Simulation summary

1. orthorhombic gadolinium orthoaluminate(100) slab, film thickness 5.3 Å: DFT (r2SCAN) surface formation energy 1.54 J/m²
2. PdKH(100) slab (Cmcm), film thickness 8.2 Å: DFT-PBEsol surface formation energy 0.34 J/m²